Computed values

1. SiSe2 (P2_1/c): r²SCAN+D4 calculated band gap 2.6 eV [measured: SiSe2 (phase not stated): band gap 2.4 eV]
2. Ag8Cd16Ga7AlS32 (Cm): r²SCANh volume 23 Å³ per atom
3. Ag16GaAl15Te8Se24(112) surface (P1): r2SCAN surface energy 0.4 J/m²
4. La3IrSn (Pnma): r2SCAN net moment 0.0 μB per atom